A C atom (in C4H9O2Sb; bonded to 3 H and C; one of 2 alike) of the adsorbed product of the step O-Sb(OEt)2* + H → O-Sb(OEt)(OCHMe)* + H2 (earlier: Sb(OEt)3 binds at O-H and loses OEt as EtOH) on α-cristobalite SiO2 (101) with silanol number α_OH = 4.9 nm⁻² (single silanols) (adsorption density 0.61 nm⁻²) was studied in HSE06 ΔSCF on r2SCAN+rVV10 geometries (remark: not checked against measurements; the product may have lower forms; less sure, as electrons probably drifted into a level that the hole pulls down), where its core-level C 1s binding-energy shift (relative to C bonded to 3 H and C in gaseous Sb(OEt)3) equals -0.26 eV.